DFT results

Crystal  Symmetry  Case  Functional  Remark  Result
tetragonal AgMg2AlTe4  No. 121  -  ensemble Monte Carlo (on r2SCAN's valleys corrected by HSE06)  -  average electron transit velocity for the first 50 nm traveled in a 20 kV/cm field 0.95 10⁷ cm/s; drift velocity of electrons in an electric field of 20 kV/cm 1.163 10⁷ cm/s
tetragonal CuMg2AlTe4  No. 121  bands: hse06, direction: fastest, kelvin: 300, field: 20, length: 50, height: 0.33  ensemble Monte Carlo (on r2SCAN's valleys corrected by HSE06, with an input set by hand)  with an input chosen by hand  average electron transit velocity for the first 50 nm traveled in a 20 kV/cm field 0.92 10⁷ cm/s; μ_e along the field (Monte Carlo) 810 cm² V⁻¹ s⁻¹